DFT results

Crystal & Space group & Theory & Result \\
\hline
Re$_2$N & P6$_3$/mmc, no. 194 & LDA & net magnetic moment μ 0.0 μB/atom \\
CeCoSb$_2$ & P4/nmm, no. 129 & r²SCAN+rVV10 & volume per atom 23 Å³ per atom \\